compound & symmetry & functional & result \\
\hline
orthorhombic Fe$_2$IrO$_6$ & Pnnm & r2SCAN+U & nearest-neighbour Ir–O distance 1.91 Å; nearest-neighbour Fe–O distance 1.92 Å \\
monoclinic Co$_2$Ni$_2$Pt$_5$ & C2/m & r2SCAN & closest Co–Co contact distance 2.61 Å; nearest-neighbour Co–Pt distance 2.63 Å; nearest-neighbour Ni–Pt distance 2.63 Å; closest Pt–Pt contact distance 2.63 Å \\
orthorhombic AgCaSe$_3$Y & Cmcm & r2SCAN & nearest-neighbour Ag–Se distance 2.59 Å; nearest-neighbour Y–Se distance 2.89 Å; nearest-neighbour Ca–Se distance 2.97 Å \\
cubic InIrRhZn & F-43m & r2SCAN & nearest-neighbour Ir–Zn distance 2.69 Å; nearest-neighbour Rh–In distance 2.69 Å; nearest-neighbour Rh–Zn distance 2.69 Å \\